First-principles data

| compound | system | theory | remark | lattice thermal conductivity at 200 K [W/(m K)] | lattice thermal conductivity at 400 K [W/(m K)] | lattice thermal conductivity at 600 K [W/(m K)] |
|---|---|---|---|---|---|---|
| β-SiC | Rh_Si, q = +1, n_def = 1 × 10²⁰ cm⁻³, no scattering by free carriers | PBEsol (partly with r2SCAN force constants) + T-matrix and Boltzmann transport | the same calculation in r2SCAN missed its lab check on dopants that give free carriers; the defect's scattering is probably a little low; may not be converged in the phonon mesh; from a small supercell, whose images affect the defect strongly | 269 | 157 | 112 |